Q: What does r2SCAN give for RbNbSBr₄ [P4/n, #85]?
A: The net spin moment is 0.00 μB per atom.

Task: estimate the r2SCAN+rVV10 result for a (111) slab of Gd₃TlO [Pm3̄m, #221].
Answer: γ_surf 1.23 J m⁻²

Task: estimate the r2SCAN result for BiAsS₃ [Pna2₁, #33].
Answer: high-frequency dielectric constant ε_∞ (r2SCAN) 8.24

Task: estimate the r2SCAN+U result for MnAlF₅ [Cmcm, #63].
Answer: computed direct band gap 4.90 eV

Q: What does r2SCAN give for BaMg2Ga2N4 [Cm]?
A: The mean atomic volume is 13.4 Å^3/atom.

Task: estimate the r2SCAN result for YPt₂Sn [P6₃/mmc, #194].
Answer: compression modulus 141 GPa

Task: estimate the r2SCAN+rVV10 result for SrAg₅ [P6/mmm, #191].
Answer: formation energy per atom -0.16 eV per atom

Task: estimate the r2SCAN+rVV10 result for epsilon-Ag₂V₄O₁₁.
Answer: G-modulus 37 GPa and Young's modulus (Y) 99 GPa

Q: What does r2SCAN give for Ba₆Ru₃O₁₄ [P3, #143]?
A: The largest atom-resolved magnetic moment is 1.55 μB, the net magnetization is 0.00 T, the abs(P(E_F)) is 100 % and the energy by which FM order is favored over the best competing order is -6 meV per magnetic atom.

Task: estimate the r2SCAN result for Y2Ni [C2/m].
Answer: compression modulus 52 GPa

Task: estimate the r2SCAN result for Ti₁₆Ga₈Ge₁₆Si₈H [Pmm2, #25] (ISPIN = 1).
Answer: formation energy per atom -0.44 eV per atom

Q: What does r2SCAN+rVV10 give for LuBi(BO₃)₂ [R3̄, #148]?
A: The mean atomic volume is 12.0 Å^3/atom.